Simulation summary

Crystal	Symmetry	Functional	Remark	Result
SrGaGeN<sub>3</sub>	P2<sub>1</sub>, monoclinic	DFT-r2SCAN	-	net spin moment 0.00 μ_B/atom
MgO(100) (Fm-3m) with a CoSi(100) (P2<sub>1</sub>3) overlayer, fit 2	-	r2SCAN+rVV10	this method failed a lab check: work of separation	W<sub>sep</sub> 1.39 J/m^2
I4/mmm In(001) on P-3m1 SrMg2As2(10-11), fit 4	-	r2SCAN+rVV10	-	shortest distance across the interface 2.83 Å; potential step due to the interface dipole 1.14 eV
KI(100) (Fm-3m)/ScAlN<sub>2</sub>(010) (Pmc2<sub>1</sub>) [wurtzite (10-10)] heterointerface	-	r2SCAN+rVV10 with HSE06 band edges	-	E<sub>v</sub>(KI) - E<sub>v</sub>(ScAlN<sub>2</sub>) -1.78 eV; E<sub>c</sub>(KI) - E<sub>c</sub>(ScAlN<sub>2</sub>) -1.28 eV
CaS(100) (Fm-3m)/BaZnOS(010) (Cmcm) heterointerface	-	r2SCAN+rVV10 with HSE06 band edges	-	E<sub>v</sub>(CaS) - E<sub>v</sub>(BaZnOS) 0.311 eV; E<sub>c</sub>(CaS) - E<sub>c</sub>(BaZnOS) 0.328 eV
ZnS(111)B (F-43m) with an Ag(111) (Fm-3m) overlayer, fit 2	-	r2SCAN+rVV10	-	shortest distance across the interface 2.48 Å; potential step due to the interface dipole -0.269 eV
Hf(10-11) (P6<sub>3</sub>/mmc) on CuAlO<sub>2</sub>(11-20) (R-3m)	-	r2SCAN+rVV10 with HSE06 band edges	this method failed a lab check: a barrier's change between two metals on one substrate	Schottky barrier height for electrons 1.49 eV; Schottky barrier height for holes 2.01 eV
La<sub>2</sub>O<sub>3</sub>(0001) (P-3m1)/CaZn<sub>2</sub>P<sub>2</sub>(0001) (P-3m1) heterointerface	-	r2SCAN+rVV10 with HSE06 band edges	-	E<sub>v</sub>(La<sub>2</sub>O<sub>3</sub>) - E<sub>v</sub>(CaZn<sub>2</sub>P<sub>2</sub>) -3.07 eV; E<sub>c</sub>(La<sub>2</sub>O<sub>3</sub>) - E<sub>c</sub>(CaZn<sub>2</sub>P<sub>2</sub>) 0.712 eV